Simulation summary

| compound | space group | system | theory | result |
|---|---|---|---|---|
| beta-CSi | - | Pd-on-Si substitution | DD-RSH-CAM | distance from the Pd atom to its nearest neighbour, C (charge -1) 2.08 Å; displacement of the Pd atom from the lattice site (charge -1) 0.01 Å |
| C | Fd-3m | Pd on C's site | HSE | distance from the Pd atom to its nearest neighbour, C (charge +2) 1.83 Å; displacement of the Pd atom from the lattice site (charge +2) 0.03 Å; distance from the Pd atom to its nearest neighbour, C (charge +1) 1.84 Å; displacement of the Pd atom from the lattice site (charge +1) 0.11 Å; distance from the Pd atom to its nearest neighbour, C (charge 0) 1.81 Å; displacement of the Pd atom from the lattice site (charge 0) 0.25 Å |